DFT results

Formula & Space group & Functional & Remark & Energy of mixing from CuBi2S4 and CdBi2S4 in the C2/m structure [meV/atom] \\
\hline
CdCuBi4S8 & C2/m & DFT (r2SCAN) & doubtful: the cell and its end members may not have kept one structure & 13.62 \\